DFT results

With PET-OMat-S+D3(BJ) (machine-learned potential), we obtain for a neutral S interstitial in ZrTiS4 [P-3m1] (24-atom cell, from the pure elements) a formation energy of 1.24 eV.
With HSE06@PBE, we obtain for a (010) slab of SnBaS<sub>2</sub> (about 12 Å thick) an ionization energy of 4.11 eV.
Calculations on the (100) monoclinic Zn<sub>3</sub>Cd<sub>2</sub>MgO<sub>6</sub> surface [#5] (5.1 Å film) with r2SCAN (remark: doubtful: it includes the strain energy of another functional's geometry) yield a surface energy of 1.03 J/m².
With PET-OMat-S (machine-learned potential), we obtain for monoclinic Ca<sub>5</sub>Ba<sub>2</sub> [#12] a lowest optical phonon at the zone centre (negative if imaginary) of 35.31 cm⁻¹.
With r2SCAN, we obtain for monoclinic SnGe<sub>2</sub>Si<sub>3</sub>N<sub>8</sub> [#6] a hole mass (harmonic mean over directions) of 1.395 m_e and an energy of mixing from Sn3Si3N8 and Ge3Si3N8 in the Pm structure of 39.17 meV/atom.
Calculations on the (100) tetragonal NiCoFe surface [#107] (4.9 Å film) with MEAM (force field) yield a surface energy of 2.12 J/m².
Calculations on hexagonal CdMg<sub>5</sub> [#189] with PBE (remark: doubtful: it includes the strain energy of another functional's geometry) yield an energy of mixing from Cd and Mg in the P63/mmc structure of -44.35 meV/atom.
With r2SCAN+D4, we obtain for Mg substituting for Ag in AgCuIn4 [I422] (25% Mg) a density of states within about 0.4 eV of the Fermi level of 0.349 states/eV per atom.
With PBEsol, we obtain for hexagonal AuPt [#187] a lattice constant a of 2.778 Å, a lattice constant c of 4.790 Å, a density of 20.33 g/cm³, a mean distance to the nearest neighbour of 2.778 Å and a shortest distance between two atoms of 2.778 Å.
Calculations on the (11-20) surface of MgAg [R-3m] (8.9 Å film) with EAM (force field) yield a surface energy of 0.69 J/m².
With r2SCAN, we obtain for a neutral Mn-on-Ni antisite in MnNiP [P-62m] (27-atom cell) a density of states within about 0.4 eV of the Fermi level of 0.524 states/eV per atom, a spin polarisation near the Fermi level of -13.11 %, a net spin moment of the cell of 28.99 μB and a largest spin moment on one atom of 3.136 μB.
Calculations on the (110) surface of Co2FeSi [Fm-3m] (6.0 Å film) with PBE yield a magnetic moment of 1.22 μB per atom.